formula & symmetry & system & functional & remark & result \\
\hline
monoclinic O$_2$Zr & P2$_1$/c & O$_\text{i}$-O$_\text{i}$ complex, charge +2, C1 symmetry, local vibrational mode: the highest of 2, mainly a stretch of O-O & PBEsol at r²SCAN's lattice & its lab check passed, but had no case like this & harmonic wavenumber 887 cm-1 \\
sinoite (N$_2$OSi$_2$) & - & V$_\text{O}$-B$_\text{Si}$ complex, charge +1, atom: Si with 3 N at 1.65 Å, 2.2 Å from the defect & HSE06 ΔSCF on r²SCAN geometries & such values missed their lab check; the frozen core may make Si's shifts 10 to 20% too large & core-level Si 2p binding-energy shift (relative to the perfect crystal) 1.33 eV \\
Al$_2$O$_3$ (amorphous, 7.2 surface OH per nm²) & - & surface O atom (bonded to 2 Al; 4.8 Å below the adsorbate-free surface's top heavy atom) beside reacted Mo(NMe2)4 (turned into C8H25MoN4 (with H from the slab, on O)), adsorption density 0.90 nm⁻² & r²SCAN ΔSCF on r²SCAN+rVV10 geometries & its lab check passed, but had no case like this; one small patch, and a learned potential made the glass; the surface is metastable, as it has a lower form; other products may be lower & core-level O 1s binding energy (from the vacuum level of the adsorbate-free surface, calibrated to one measured line) 534.75 eV; core-level O 1s binding-energy shift (relative to the substrate's own line) -1.28 eV; initial-state part of the O 1s shift (relative to the substrate's own line) -1.16 eV; final-state (screening) part of the O 1s shift (relative to the substrate's own line) -0.12 eV \\
wurtzite GaN & - & point defect Fe$_\text{i}$, charge +1, spin 3/2, about C3v symmetry, nucleus: Ga with 4 N at 1.86 to 2.09 Å and 1 Fe at 2.29 Å, 2.29 Å from the atom with the most spin, mean of 3 alike & r²SCAN on HSE06 geometries & - & quadrupole coupling eQVzz/h of ⁶⁹Ga -49.6 MHz; net spin on the atom (in its Voronoi cell) -0.009 electrons \\